DFT results

Ge₂SbTeSe₂ (space group Pm)
functional: DFT-r2SCAN
remark: doubtful: it includes the strain energy of another functional's geometry
Ge₂SbSe₃–Ge₂SbTe₃ mixing energy (P21/m endmembers as reference): 14.64 meV per atom